Computed values

GW (G0W0 from PBE) run on TiO2 (#227), +2.25% equibiaxial strain in (001), other strain components zero finished: calculated band gap = 5.37 eV [expt.: unstrained TiO2 (phase not stated): band gap = 3.2 eV (pure)]
GGA-PBEsol run on orthorhombic Cu2GeSe3 (#44), (001)-plane biaxial strain: +0.5% finished: calculated band gap = 0.00 eV [expt.: unstrained Cu2GeSe3 (Imm2): band gap = 0.78 eV (direct)]
HSE06@PBE run on BaCl2 (#189) finished: calculated band gap = 5.83 eV
r²SCAN run on TaV3O8 (#38), under uniaxial strain of +1% in the [010] direction finished: calculated band gap = 0.00 eV
GW (G0W0 from PBE) run on YPdSb (#216), same cell size and shape as YNiSb finished: calculated band gap = 0.58 eV
HSE run on GaNbO4 (#65) finished: calculated band gap = 3.11 eV
HSE06@PBE run on HfZrGe2O8 (#25), under an applied pressure of 8 GPa finished: calculated band gap = 2.71 eV
GW (G0W0 from PBE) run on AlTaO4 (#115), under an applied pressure of 4 GPa finished: calculated band gap = 4.66 eV
r²SCAN run on TaHfC2 (#12) finished: calculated band gap = 0.00 eV
GLLB-SC run on ordered Hf0.5Ti0.5O2 (#51), 0% unlike-species pairs, Pmma ordering finished: calculated band gap = 5.95 eV [expt.: Hf0.5Ti0.5O2 (orthorhombic, Pbcn): optical gap = 3.42 eV (nanostructure, nanocrystalline sputtered film, allowed indirect transition, optical transmission)]
r²SCAN run on ordered Sn0.5Ge0.5O2 (#65), under uniaxial strain of +1.2% in the [010] direction finished: calculated band gap = 1.70 eV
GGA-PBEsol run on ordered Ge0.5Si0.5O2 (#65), under uniaxial strain of +0.75% in the [100] direction finished: calculated band gap = 3.00 eV
PBE0 run on ScGa2Y3N6 (#12), same cell size and shape as ScGa2In3N6 finished: calculated band gap = 2.60 eV
r²SCAN run on ordered Hf0.5Zr0.5O2 (#88), (001)-plane biaxial strain: +2% finished: calculated band gap = 4.42 eV
r²SCAN+rVV10 run on B2 MgAg (Pm-3m), at 4 GPa finished: calculated band gap = 0.00 eV [expt.: MgAg (Pm-3m) at ambient pressure: band gap = 0 eV (metallic, no gap)]
GGA-PBE run on CdZn3S2Se2 (#156), (0001)-plane biaxial strain: -1.2% finished: calculated band gap = 0.65 eV
rev-vdW-DF2 run on Sc2GeTe4 (#160), [1-100]–[0001] shear strain: +4.5% finished: calculated band gap = 0.00 eV
r²SCAN run on ZrSiO4 (#4) finished: calculated band gap = 4.96 eV [expt.: ZrSiO4 (phase not stated): band gap = 6.5 eV]
GGA-PBE run on Pb3S2Se (#139), (001)-plane biaxial strain: +1.6% finished: calculated band gap = 0.52 eV
PBE0@PBE run on InGaO3 (#8), ε = +1.5% along [010], all other strain components zero finished: calculated band gap = 3.70 eV [expt.: unstrained InGaO3 (β-Ga2O3 type, C2/m): band gap = 3.3 eV (approximate)]
GLLB-SC run on ordered Ga0.5Al0.5As (#8) finished: calculated band gap = 1.61 eV
GGA-PBE run on WMo5C6 (#38), under uniaxial strain of -0.5% in the [001] direction finished: calculated band gap = 0.00 eV
GGA-PBE run on InB2N3, two-dimensional structure, uniaxial strain of +3% in the sheet plane, transverse to the shortest primitive vector, no Poisson relaxation finished: calculated band gap = 3.01 eV
GGA-PBEsol run on NaLiMo2O4 (#12), (100)-plane biaxial strain: -1.6% finished: calculated band gap = 0.00 eV